First-principles data

r²SCAN on HSE06 geometries predicts that the (Cd$_\text{Ga}$–Li$_\text{i}$) defect complex in GaN (gallium(III) nitride) (charge +1, spin 1/2, about Cs symmetry, nucleus: Ga with 4 N at 1.94 to 1.95 Å, 3.49 Å from the atom with the most spin) (remark: the isotropic part lacks core polarization; in a test radical the isotropic part was over 25% off the all-electron value) has an isotropic hf interaction constant a of ⁶⁹Ga of -23.5 MHz and a b(⁶⁹Ga) (axial hf term, A∥ = a + 2b) of 0.66 MHz.
r²SCAN on HSE06 geometries gives Mg on Ga's site next to Mg on Ga's site in β-Ga2O3 (space group C2/m) (charge 0, spin 1, on the Ga site with 4 O at a mean 1.84 Å and the Ga site with 6 O at a mean 2.00 Å, about C1 symmetry, nucleus: Ga with 4 O at 1.81 to 1.90 Å, 4.82 Å from the atom with the most spin) (remark: the isotropic part lacks core polarization; in a test radical the isotropic part was over 25% off the all-electron value) an isotropic hf interaction constant a of ⁶⁹Ga of -33.3 MHz and a b(⁶⁹Ga) (axial hf term, A∥ = a + 2b) of 0.54 MHz.